{"compound": "tetragonal CeOs2Si2", "space_group": "I4/mmm, no. 139", "method": "r2SCAN", "site moments (Ce) [μB]": 0.80}